DFT results

BaSr$_2$Ga$_4$O$_9$ (space group R32) / vdW-DF-cx (remark: doubtful: it includes the strain energy of another functional's geometry) / heat of formation: -2.37 eV atom⁻¹
NaClF (space group I4/mmm) / GGA-PBEsol (remark: without LO-TO splitting) / highest optical phonon frequency at Γ: 476 1/cm